compound & symmetry & case & method & volume [Å³/atom] \\
\hline
AuNiS₂ & C2/c, monoclinic & - & r2SCAN & 17.2 \\
Zr₃W₂ & I4/mmm, tetragonal & under uniaxial strain of +0.8% in the [001] direction & r2SCAN & 19.8 \\
In₂Ga₄Te₅Se & Cm, monoclinic & - & HSE06+D3 & 31.7 \\
LaAu4Zn3 & P4/mmm & - & HSE06 & 20.5 \\